First-principles data

## low-density amorphous structure of InGaZnO4 at 5.53 grams per cubic centimetre, O atom (bonded to 1 Ga and 2 Zn; 3.66 Å from the defect) at an O vacancy (charge +2; the missing O was bonded to 1 In and 2 Ga; nearest metals In at 2.1 Å, Ga at 2.6 Å, Ga at 2.6 Å, In at 3.3 Å and Zn at 3.4 Å)
DFT-r2SCAN results
remark: not checked against measurements; a learned potential made the glass; without the cell's charged background, about 0.2 eV higher per unit of positive charge; with the core hole its sign may differ
initial-state O 1s binding-energy shift (relative to its element's mean in the defect-free film): -0.21 eV
initial-state O 1s binding-energy shift (relative to the same atom without the defect): -0.04 eV

## otherwise H-passivated Si(110) surface, reaction SiH2Cl* → SiH* + HCl(g) (elimination from an adsorbed fragment; the group's Cl leaves with one of its own H atoms) at two bonded surface atoms (Ge-SiH2Cl and Ge-H), lateral cell area of 1.25 nm²
transition-state theory on ωB97M-V//r2SCAN+rVV10 with a CCSD(T) cluster correction results
remark: not checked against measurements; the products lie above the transition state
log10 of the rate constant of crossing the barrier in s⁻¹ (400 °C): -9.1
log10 of the rate constant of crossing the barrier in s⁻¹ (600 °C): -3.9
log10 of the rate constant of crossing the barrier in s⁻¹ (800 °C): -0.6
log10 of the rate constant of crossing the barrier in s⁻¹ (1000 °C): 1.6

## aqueous cleavage of the Ge-Ge bond of Ge(OH)2-Ge on an edge of a ten-atom cage cut from germanium and capped with H, as on a (100) face (a cluster model of germanium) by HF, 3 additional explicit water molecules, 1 M etchant, associative mechanism
PBE0-D3(BJ)/SMD//B3LYP-D4 results
remark: this method missed its lab check; ωB97M-V's barriers for Ge and SiGe are far above those from measured etch rates
Gibbs energy barrier at 25 °C (largest rise from the reactants or any minimum reached first): 120.9 kJ/mol
log10 of the Eyring rate per bond in s⁻¹ (25 °C, 1 mol/L of etchant): -8.4

## amorphous SiCN:H dielectric whose H atomic fraction is 39% (represented by Si36N22C28H54), reaction Si-N + H2 → Si-H + H-N of one molecule with one Si-N bond, at one 1.78 Å bond picked as typical, with the attacked Si bonded to 3 N and 1 C, and the leaving N to 3 Si at angles of 120° and 125° to the bond, with the molecule beside it, before it reacts
r2SCAN+rVV10 results
remark: the glass is a bond-switching model
Bader charge of the attacked Si: 3.02 e
Bader charge of the leaving N: -2.29 e
Bader charge of the molecule's attacking H: -0.04 e
Bader charge of the transferred H: 0.03 e

## gas-phase reaction CoCl2(thf) → CoCl2 + THF, thf: tetrahydrofuran
a collision-limit estimate on ωB97M(2)//PBE0-D3(BJ) results
remark: not checked against measurements
log10 of an upper bound on the high-pressure rate constant in s⁻¹ (200 °C): 7.1
log10 of an upper bound on the high-pressure rate constant in s⁻¹ (300 °C): 8.8
log10 of an upper bound on the high-pressure rate constant in s⁻¹ (400 °C): 10.1

## amorphous In-Ga-Zn-O (In:Ga:Zn = 1:3:2), Zn atom (bonded to 4 O; 3.52 Å from the defect) at an O vacancy holding one H (charge +1; as H on metal; the missing O was bonded to 3 Ga; nearest metals Ga at 1.7 Å, Ga at 1.9 Å, Ga at 2.0 Å, Zn at 3.5 Å and Zn at 3.5 Å)
DFT-r2SCAN results
remark: such values missed their lab check; a learned potential made the glass; the sign means little, as η is near 1
quadrupole coupling C_Q of ⁶⁷Zn: -6.5 MHz
field-gradient asymmetry η: 0.96

## single Sn adatom on α-cristobalite SiO2(101) with 4.9 single silanols per nm², unreacted with the surface
r2SCAN+rVV10 results
remark: this method missed its lab check
binding energy against the free atom (positive if bound): 0.77 eV

## bare W(110), reaction MoF6 → MoF5* + F* at a full inhibitor layer of acetic acid (bound by AcOH → C2H3O2* + ½ H2; 7.4 per nm²), less one molecule per cell,, 1.48 nm² cell
rev-vdW-DF2//r2SCAN+rVV10 results
remark: not checked against measurements; a product has no bond to the surface, and might desorb
reaction energy (from the separated reactants to the adsorbed products): -1.80 eV

## amorphous In-Ga-Zn-O (In:Ga:Zn = 5:1:3), Ga atom (bonded to 4 O; 3.57 Å from the defect) at an O vacancy holding one H (charge -1; as H on metal; the missing O was bonded to 2 In, 1 Ga and 1 Zn; nearest metals In at 1.8 Å, In at 1.9 Å, In at 2.7 Å, In at 3.3 Å and Ga at 3.6 Å)
DFT-r2SCAN results
remark: such values missed their lab check; a learned potential made the glass; it may ionize in a larger cell; metals trap two of the electrons, and in HSE06 such forms are almost never as stable as charge +1
quadrupole coupling C_Q of ⁷¹Ga: 13.8 MHz
field-gradient asymmetry η: 0.62

## Zn-Mo co-doped m-ZrO2 (P21/c), 3.12 cat% Zn and 3.12 cat% Mo, fully relaxed, single Zr30ZnMoO64 SQS
r2SCAN+rVV10 results
mean static permittivity (at fixed strain): 20.8
lowest principal static permittivity (at fixed strain): 16.9
middle principal static permittivity (at fixed strain): 21.9
highest principal static permittivity (at fixed strain): 23.6

## dissociative electron attachment to gas-phase AlCl2(NH3) yielding Cl⁻ and AlCl(NH3)
r2SCAN-D4//ωB97X-D3(BJ) results
remark: not checked against measurements
thermochemical threshold energy at 0 K: 0.46 eV

## pristine Ru(0001), C atom (bonded to 3 H and C) of intact adsorbed acetylacetone (enol), surface coverage 0.99 nm⁻²
r2SCAN on r2SCAN+rVV10 geometries results
Bader charge of C (ground state): 0.00 e
Bader charge of C (with the core hole, counting its charge): -1.13 e
adsorbate's gain of Bader electrons with the core hole (which overstates the charge transfer): 0.59

## bare NiAl(110) surface, C atom (bonded to 3 H and Al; one of 2 alike) of intact adsorbed AlMe2(OiPr), surface coverage 1.08 nm⁻²
r2SCAN+rVV10 results
shortest bond length C-H: 1.09 Å
longest bond length C-H: 1.10 Å
bond length C-Al: 1.97 Å
height above the adsorbate-free surface's top heavy atom: 3.3 Å

## gas-phase dissociative ionization e⁻ + Mo(CNMe) → Mo + CNMe⁺ + 2 e⁻, CNMe: methyl isocyanide
r2SCAN-D4//ωB97X-D3(BJ) results
remark: not checked against measurements; a ground state's spin is unsure
thermochemical threshold energy at 0 K: 11.96 eV

## Ta(110) with 0.8×10¹⁴ cm⁻² Cl adsorbed on the terrace, etch step *TaCl3 + *Cl → TaCl4(g) (the Ta is an adatom, and takes Cl from the terrace), A = 1.23 nm² per surface cell
r2SCAN+rVV10 results
remark: not checked against measurements; its electronic state is in doubt; the open-shell product is less sure
desorption energy of the gaseous product: 5.10 eV

## vapor-phase conversion of SiCl4 and BH3 into SiHCl3 and BH2Cl by exchange of ligands
r2SCAN-D4//ωB97X-D3(BJ) results
remark: not checked against measurements
reaction enthalpy at 298 K: -14.1 kJ/mol